Computed values

Compound	Symmetry	Functional	Remark	Structural energy difference ΔE relative to the fcc phase [meV atom⁻¹]
Ag	I4/mmm	PBE+rVV10L	doubtful: it includes the strain energy of another functional's geometry	30.90
body-centered cubic Pt	-	PBE+SOC	doubtful: it includes the strain energy of another functional's geometry	111.4